{"formula": "La3As2P", "sg": "P-3m1", "xc": "HSE06 hybrid DFT", "bulk modulus B0 [GPa]": 72}
{"formula": "SrAgO₂", "sg": "P4/mmm, tetragonal", "xc": "BEEF-vdW", "bulk modulus B0 [GPa]": 86}
{"formula": "InAl₅GaP₄Sb₃", "sg": "Cm, monoclinic", "xc": "PET-OMat-S+D3(BJ) (machine-learned potential)", "bulk modulus B0 [GPa]": 65}
{"formula": "Lu₆TeS₁₂", "sg": "R3̄, rhombohedral", "xc": "PET-OMat-S (machine-learned potential)", "bulk modulus B0 [GPa]": 68}
{"formula": "Rh₅Sn", "sg": "R32, rhombohedral", "xc": "MACE-MPA-0 (machine-learned potential)", "bulk modulus B0 [GPa]": 228}
{"formula": "Rb₂PbZnF₆", "sg": "Fm3̄m, cubic", "xc": "PET-MAD-S 1.6 (machine-learned potential)", "bulk modulus B0 [GPa]": 59}
{"formula": "Y₄SeS₃Te₂", "sg": "C2, monoclinic", "xc": "DFT (PBEsol)", "bulk modulus B0 [GPa]": 47}
{"formula": "Hf₃TaN", "sg": "Pm3̄m, cubic", "xc": "HSE06 hybrid DFT", "bulk modulus B0 [GPa]": 175}
{"formula": "Hf3TiC4", "sg": "I4/mmm", "xc": "DFT (PBEsol)", "bulk modulus B0 [GPa]": 250}
{"formula": "Sc₂HfZn", "sg": "P4/mmm, tetragonal", "xc": "HSE06 hybrid DFT", "bulk modulus B0 [GPa]": 79}
{"formula": "Sc₆GaN₇", "sg": "I4/mmm, tetragonal", "xc": "PET-OMAD-S (machine-learned potential)", "bulk modulus B0 [GPa]": 192}
{"formula": "BaAs2Bi", "sg": "C2/m", "xc": "MACE-MPA-0 (machine-learned potential)", "bulk modulus B0 [GPa]": 32}